DFT results

compound	space group	method	result
BaMn(PO4)ClF	P2_1/c, No. 14	r2SCAN+U	average atomic basin volume of barium from Bader analysis 24.1 Å^3; average atomic basin volume of manganese from Bader analysis 8.2 Å^3; average atomic basin volume of phosphorus from Bader analysis 2.7 Å^3; average atomic basin volume of oxygen from Bader analysis 14.0 Å^3; average atomic basin volume of chlorine from Bader analysis 28.8 Å^3; average atomic basin volume of fluorine from Bader analysis 14.1 Å^3
AuSn	Cmcm, No. 63	r2SCAN	electric field gradient (EFG) V_zz at tin nuclei 3.88 ×10²¹ V/m²; asymmetry parameter η of the Sn EFG tensor 0.49
Hf2ZrIn3	Cmmm, No. 65	r2SCAN	CIE L* 74; a* value 1; CIELAB yellow-blue coordinate b* 3; metric chroma C*_ab 3
C14 NbFe2	-	r2SCAN	NN Fe–Fe separation 2.41 Å; minimum Nb–Fe interatomic distance 2.81 Å
ordered In1.5Ga0.5Bi	Pmc2_1, No. 26	r2SCAN+rVV10	plasma frequency 5.27 eV; square root of the mean-square Fermi velocity 9.11 ×10⁵ m/s; product of resistivity and mean free path 17.6 ×10⁻¹⁶ Ω m²; plasma frequency along the direction where it is lowest 4.69 eV; maximum plasma energy ħω_p 6.23 eV; ρλ product along the best axis 13.9 ×10⁻¹⁶ Ω m²
Hf4Mn2In5	P2/m, No. 10	r2SCAN	ρλ along the worst axis 39.1 ×10⁻¹⁶ Ω m²; degree of spin polarization of the current 11 %
Ti3NiAl2O	Fd-3m	r2SCAN	ε_2^inter(3 eV) 15; ε_2^inter(5 eV) 10
SrFe4Sb12	Im-3, No. 204	r2SCAN	avg. Bader charge (Sr) 1.38 e; avg. Bader charge (Fe) 0.01 e; avg. Bader charge (Sb) -0.12 e
Sc2AlN	P6_3/mmc, No. 194	r2SCAN	electric field gradient (EFG) V_zz at scandium nuclei 0.65 ×10²¹ V/m²; asymmetry parameter η of the Sc EFG tensor 0.00; size of the Sc NMR quadrupolar coupling C_Q 3.47 MHz; highest-frequency Sc NQR line 0.743 MHz; electric field gradient (EFG) V_zz at aluminum nuclei -5.48 ×10²¹ V/m²; asymmetry parameter η of the Al EFG tensor 0.00
LaAl12	I4/mmm, No. 139	r2SCAN	unscreened free-electron (Drude) plasma energy 6.49 eV; minimum Drude plasma frequency over polarization directions 6.38 eV; lowest plasmon frequency 14.72 eV; plasmonic figure of merit −ε′/ε″ at 633 nm 1.3; solar absorptance α_s (opaque) 16 %; visible light transmittance of a 10 nm film 10 %
CrGeOS	Amm2, No. 38	r2SCAN+rVV10	average volume per atom 14.9 A^3/atom
MgZrZn	P4mm, No. 99	r2SCAN	average atomic basin volume of magnesium from Bader analysis 12.7 Å^3; average atomic basin volume of zirconium from Bader analysis 22.0 Å^3; average atomic basin volume of zinc from Bader analysis 23.7 Å^3